With HSE, we obtain for K₆Ag₆BrF₂₃ in Fmm2 a theoretical smallest direct band-gap energy Eg,dir of 2.17 eV and a theoretical band gap in the presence of spin-orbit coupling of 2.15 eV.
With r²SCAN, we obtain for ScZr₈Co₉Ni₃Sn₉ in P31m a formation energy ΔEcp relative to the most competing phases of 27 meV/atom and a DOS at the Fermi level of 0.48 per eV per atom.
Calculations on Li₁₂MnO₇ in Pnma with r²SCAN+U yield a volumetric mass density of 2.39 g/cm^3 and a formation energy ΔEcp relative to the most competing phases of 20 meV/atom.
Calculations on the VNiGe(101) surface in Pnma (no spin) with GGA-PBEsol yield an electron work function of 4.42 eV.
Calculations on Ta₆Mn₂₃ in Fm3̄m with r²SCAN yield a shear modulus of 87 GPa and an E of 207 GPa.
With HSE06+D3, we obtain for Al₂O₂(CO₃) in P1̄ a theoretical energy band gap of 6.90 eV.
With r²SCAN, we obtain for DyYbHf in P3̄ (remark: 4f moments left out; the magnetic order is undecided) a magnetic moment per atom of 0.00 Bohr magnetons per atom.
With r²SCAN+rVV10, we obtain for La₂Zn₃P₄ in P6₃/mmc a ΔHf of -0.87 eV atom⁻¹.